Calculated properties

With r²SCAN+rVV10, we obtain for an MFM capacitor at V = 0 (film: Pca21 Hf0.5Zr0.5O2 (001), both electrodes: RuO2 (100) with O termination) (8 cation planes thick, ordered alloy, rutile RuO2 strained to fit the film, abrupt single-domain model, polarization counted from cubic fluorite, with 1/2 N added for each outermost cation at its top interface, polarized away from the top interface, planes counted from the interface that the polarization points away from) (remark: not checked against measurements) an out-of-plane polar cation-anion offset in cation plane 2 of 0.18 Å, an out-of-plane polar cation-anion offset in cation plane 3 of 0.21 Å, an out-of-plane polar cation-anion offset in cation plane 4 of 0.21 Å, an out-of-plane polar cation-anion offset in cation plane 5 of 0.22 Å, an out-of-plane polar cation-anion offset in cation plane 6 of 0.21 Å and an out-of-plane polar cation-anion offset in cation plane 7 of 0.20 Å. With RPBE//rev-vdW-DF2, we obtain for the reaction Si3H8* → SiH3SiHSiH3* + H* on Si-terminated tetragonal MoSi2(112) precovered with 6.5 Br per nm² (1.24 nm² cell) (remark: the surface itself rearranges; the layer has a lower arrangement that the search missed; the layer rearranges into a higher form than its reference, and a lower one may exist; the reactant is unbound in this method, so this means little) an activation barrier from the adsorbed reactant of 2.25 eV. Calculations on a regular Si-O bond near the interface of SiO2 on the polar faces of Al0.25Ga0.75N (1.6 Å into the amorphous SiO2 from interface 1, the metal face, (0001), of Al0.25Ga0.75N against SiO2, total charge 0, reaction: Si-O + H2O → Si-OH + H-O) with r²SCAN+rVV10 (remark: one path at one site in one model; may include a change elsewhere in the stack; not checked against measurements) yield an energy of the initial state relative to the neutral site alone and H2O in the gas of -1.46 eV, an energy of the transition state relative to the neutral site alone and H2O in the gas of 0.35 eV and an energy of the final state relative to the neutral site alone and H2O in the gas of -2.68 eV. Calculations on the reaction Al-O + HF → Al-F + H-O of one molecule with one Al-O bond in amorphous MgAl2O4 network (single representative site, bond length 1.73 Å, nearest neighbors 4 O for the attacked Al and 2 Al and 2 Mg for the leaving O, whose other bonds lie at 118°, 127° and 130° to the breaking bond) with rev-vdW-DF2 on r²SCAN+rVV10 geometries (remark: the same calculation in r2SCAN+rVV10 missed its lab check on reaction energies; a learned potential made the glass; other bonds change too; the search is unsure in glasses with a metal; the molecule falls apart with no barrier; the attacked bond doesn't fully break) yield a reaction energy (from the free gas and the empty glass, negative if favourable) of -0.35 eV. Calculations on a primary knock-on indium atom in ordered In0.5Ga0.5As (CuAu-type ordered zincblende, As_4 first-neighbour shell, 144 atoms, T = 0 K, direction [1 0.68 -0.52] at 62° to the closest bond, passing 1.3 Å from the As atom 4.7 Å ahead, one MD run with a 10.9 eV recoil) with DFT-r2SCAN (remark: not checked against measurements) yield a potential energy over the perfect crystal's (at the trajectory's highest frame) of 8.50 eV. With rev-vdW-DF2, we obtain for the surface step NH* + O* → OH* + N* over Co/Si-terminated CoSi2(110) (remark: this method missed its lab check; the top lies below the separated reactants or products) an activation barrier from the separately adsorbed reactants of 1.39 eV. With DFT-r2SCAN, we obtain for C incorporated on the O sublattice paired with Sr incorporated on the Zr sublattice in baddeleyite (ZrO2) (charge -2, at a 4-fold site of O, C1 symmetry, local vibrational mode: the only one, an asymmetric Zr-C-Zr stretch) (remark: the structure may be metastable in r2SCAN) a share of the mode's kinetic energy (on the defect's C) of 0.82 and a share of the mode's kinetic energy (on a Zr 2.08 Å from the defect's C) of 0.02. Calculations on C on O's site next to Ga on Al's site in α-Al2O3 (space group R-3c) (charge 0, spin 1, about C1 symmetry, nucleus: O with 4 Al at 1.86 to 1.99 Å, 2.73 Å from the atom with the most spin, mean of 2 alike) with DD-PBE0 on HSE06 geometries yield an isotropic ¹⁷O hyperfine coupling a of -12.3 MHz, an axial ¹⁷O hyperfine coupling b (A∥ = a + 2b) of -3.33 MHz, a quadrupole coupling eQVzz/h of ¹⁷O of 2.26 MHz and a net spin on the atom (in its Voronoi cell) of 0.040 electrons.